First-principles data

With PET-OMAD-S (machine-learned potential), we obtain for TaRh2 (space group Cmmm) (-0.8% biaxial strain in the (001) plane) (remark: without LO-TO splitting) a highest optical phonon frequency at Γ of 228 1/cm.